Crystal, Space group, Theory, Remark, Energy of mixing from Pd2Au2Zn and Pd2Ag2Zn in the I4/mmm structure [meV/atom]
Pd2AgAuZn, Cmcm, LDA, doubtful: it includes the strain energy of another functional's geometry, -17.55